DFT results

With r²SCAN, we obtain for BeSnAsP in Cc (carriers: electrons, per-atom: 0.05) a superconducting temperature with 0.05 electrons per atom in r2SCAN of 2.1 K, a superconducting temperature by anisotropic theory with 0.05 electrons per atom in r2SCAN of 2.0 K, an electron-phonon coupling λ with 0.05 electrons per atom in r2SCAN of 0.51 and a logarithmic mean energy of the phonons that couple with 0.05 electrons per atom in r2SCAN of 16.2 meV.
With r²SCAN, we obtain for orthorhombic PdSe2 in Pbca (carriers: electrons, per-atom: 0.05) a superconducting temperature with 0.05 electrons per atom in r2SCAN of 1.7 K, a superconducting temperature by anisotropic theory with 0.05 electrons per atom in r2SCAN of 2.0 K, an electron-phonon coupling λ with 0.05 electrons per atom in r2SCAN of 0.52 and a logarithmic mean energy of the phonons that couple with 0.05 electrons per atom in r2SCAN of 12.0 meV.